Relaxed structures from a DFT study of these cases:
- a Se vacancy with added H near the interface of amorphous HfO2 on monolayer WSe2
- a Se vacancy near the interface of amorphous HfO2 on monolayer WSe2

They can include metastable forms and reference structures, such as a clean host or a free molecule. Learned potentials proposed many of the starting structures, and made any amorphous part.

A periodic cell (H9Hf50O104Se31W16, charge -3), relaxed in HSE06+D3(BJ):
210
Lattice="13.1978 0 0 0 11.4296 0 0 0 20.1295" pbc="T T T"
Se 5.312 0.632 1.345
Se 8.733 0.65 1.4
Se 1.967 0.642 1.542
Se 6.91 3.45 1.498
Se 0.358 3.527 1.544
Se 3.642 3.472 1.545
Se 10.318 3.51 1.501
Se 5.264 6.354 1.53
Se 8.621 6.369 1.484
Se 7.011 9.244 1.471
Se 10.321 9.221 1.535
Se 11.964 0.655 1.569
Se 2.022 6.374 1.597
Se 11.95 6.364 1.556
Se 0.386 9.225 1.582
Se 3.617 9.312 1.587
W 7.013 11.241 2.97
W 5.171 2.348 3.131
W 8.658 2.501 3.091
W 6.962 5.397 3.112
W 5.326 8.324 3.119
W 8.634 8.28 3.132
W 3.707 11.334 3.135
W 1.985 2.547 3.196
W 11.918 2.57 3.201
W 0.367 5.407 3.224
W 3.664 5.372 3.202
W 10.265 5.411 3.157
W 2.028 8.291 3.233
W 11.932 8.264 3.212
W 0.384 11.124 3.244
W 10.274 11.136 3.165
Se 6.913 3.384 4.688
Se 6.954 9.384 4.705
Se 8.54 0.655 4.772
Se 10.213 3.503 4.802
Se 5.346 6.396 4.756
Se 8.583 6.361 4.781
Se 10.245 9.229 4.825
Se 3.748 9.374 4.789
Se 2.089 0.682 4.884
Se 11.895 0.661 4.858
Se 3.675 3.395 4.851
Se 0.354 3.506 4.87
Se 2.036 6.356 4.862
Se 11.888 6.351 4.856
Se 0.377 9.214 4.889
H 6.129 0.82 6.273
H 3.01 5.888 6.953
H 5.92 6.6 7.015
O 5.463 3.419 7.3
H 8.512 7.121 7.288
H 0.409 0.329 7.5
O 3.563 6.112 7.712
O 0.171 10.846 7.717
O 0.977 2.068 7.78
O 10.978 2.547 7.819
Hf 6 1.621 7.945
O 6.194 6.303 7.893
O 8.442 7.755 8.011
O 2.834 9.373 8.219
O 4.046 0.936 8.307
O 8.005 1.363 8.521
O 13.101 5.021 8.527
Hf 12.716 3.134 8.607
O 1.064 7.661 8.563
Hf 5.051 4.674 8.728
O 11.964 8.63 8.934
O 6.046 11.146 9.029
Hf 2.438 1.892 9.081
O 3.195 3.791 9.141
O 10.707 6.384 9.064
Hf 3.018 7.499 9.106
Hf 0.695 9.642 9.105
Hf 9.936 2.039 9.333
Hf 10.042 8.245 9.341
O 5.021 8.511 9.347
Hf 4.09 10.483 9.299
Hf 6.85 7.507 9.473
O 8.796 3.752 9.644
Hf 12.769 6.677 9.578
O 9.896 11.25 9.716
O 5.84 3.02 9.767
O 2.131 11.395 9.827
O 8.16 9.212 9.892
Hf 7.826 11.247 9.911
O 11.843 1.345 10.167
O 0.885 2.934 10.224
O 6.518 5.59 10.21
O 4.065 6.013 10.238
O 11.315 3.63 10.348
Hf 9.945 5.178 10.632
O 1.64 6.228 10.62
O 2.275 9.033 10.642
O 8.857 7.048 10.765
O 13.08 10.565 10.918
Hf 7.303 3.292 11.034
Hf 2.419 4.361 10.988
O 8.378 1.436 11.142
O 3.208 2.115 11.129
O 13.145 8.013 11.216
O 10.532 9.011 11.247
Hf 11.205 11.146 11.277
O 11.604 6.06 11.42
O 4.31 10.752 11.373
O 6.418 7.873 11.6
O 7.088 10.499 11.73
Hf 12.68 2.652 11.768
Hf 1.709 10.955 11.848
Hf 5.264 6.08 11.892
Hf 1.752 7.722 12.139
Hf 8.488 8.77 12.093
O 8.889 4.348 12.154
Hf 4.394 1.274 12.432
O 6.296 1.909 12.363
O 0.92 4.199 12.384
O 3.81 4.67 12.39
O 6.373 4.459 12.525
O 3.852 7.801 12.491
O 0.753 1.208 12.65
O 11.238 1.296 12.601
Hf 5.32 9.375 12.626
Hf 11.737 7.643 12.678
O 9.38 10.647 12.927
Hf 7.651 0.519 13.167
O 1.393 9.456 13.18
O 11.795 3.704 13.306
O 2.951 0.16 13.354
O 9.782 8.062 13.547
O 0.469 7.022 13.571
O 7.202 8.938 13.736
O 5.604 11.283 13.651
O 8.608 2.24 13.829
O 11.989 9.448 13.773
Hf 7.872 4.218 13.941
O 3.684 2.462 13.991
Hf 0.036 5.011 14.104
O 8.01 6.215 14.146
O 5.281 6.305 14.074
Hf 10.58 2.38 14.211
O 11.452 6.183 14.169
Hf 4.303 4.344 14.412
Hf 1.862 1.514 14.458
O 2.732 5.591 14.577
O 4.867 8.991 14.641
O 0.647 3.073 14.818
Hf 10.295 9.954 14.796
O 10.587 0.549 15.08
O 6.248 3.841 15.073
Hf 6.668 7.548 15.116
Hf 0.391 9.325 15.146
O 7.665 0.038 15.162
O 9.617 4.251 15.164
Hf 9.772 6.472 15.199
Hf 3.559 7.285 15.236
O 1.194 11.242 15.443
Hf 5.619 10.749 15.608
O 2.223 8.661 15.757
O 10.193 8.296 16.016
O 11.47 2.596 16.098
O 13.158 5.121 16.113
O 11.963 10.137 16.216
O 5.221 7.11 16.425
O 2.259 2.076 16.467
O 4.216 3.968 16.519
O 7.962 6.858 16.483
O 13.171 7.819 16.619
O 6.67 9.383 16.639
O 6.044 1.134 16.735
O 3.993 11.104 16.81
O 8.095 2.855 16.902
Hf 0.215 3.191 16.892
O 9.562 10.653 16.933
Hf 11.402 0.56 17.04
Hf 8.22 0.778 17.047
O 2.985 6.551 17.039
Hf 6.164 3.376 17.074
O 10.193 5.817 17.129
Hf 10.08 3.716 17.27
Hf 1.929 0.128 17.396
O 0.054 1.162 17.581
Hf 12.418 6.151 17.808
Hf 1.733 7.963 17.803
O 9.942 1.643 17.916
Hf 10.601 8.996 17.884
O 6.441 5.122 18.03
Hf 3.177 3.115 18.08
O 11.898 4.112 18.126
Hf 4.719 6.432 18.229
O 1.402 9.904 18.229
O 1.383 3.749 18.356
Hf 8.121 6.399 18.363
Hf 5.029 0.519 18.507
O 7.283 0.011 18.627
O 8.802 8.388 18.65
Hf 6.96 9.397 18.649
O 5.174 2.602 18.657
O 3.071 1.135 18.778
O 0.811 6.585 18.837
O 11.398 7.532 18.802
O 11.439 10.684 18.772
O 8.972 4.55 18.929
O 6.426 7.445 18.922
O 3.603 8.013 18.942
O 3.579 4.957 19.12
O 5.149 10.051 19.106
H 4.068 8.85 19.191
H 2.673 5.282 19.269
H 12.253 10.633 19.28
H 8.495 3.996 19.56
